formula; space group; system; functional; calculated band-gap energy [eV]
tetragonal Ba2 O6 Pb1 Sn1; #123; P = 5 GPa; PBE+D3; 0.00